elementary step Pt(CH3)(CO)* + * → Pt(CH3)* + CO* on Pt(111) | rev-vdW-DF2 | r(Pt···C) of the scissile bond in the transition structure: 2.62 angstrom | ν_imag of the transition state (magnitude, slab frozen): 121 cm⁻¹ | transition-state net Bader charge of the adsorbate: 0.03 e | ΔZPE‡ (forward): -0.02 eV
reaction Pt(MeCp)(CH3)* → Pt(MeCp)* + CH3* on Si-terminated PtSi(011) (axes b < a < c) | rev-vdW-DF2 | r(Pt···C) of the scissile bond in the transition structure: 2.20 angstrom | ν_imag of the transition state (magnitude, slab frozen): 30 cm⁻¹ | transition-state net Bader charge of the adsorbate: -1.03 e | ΔZPE‡ (forward): -0.04 eV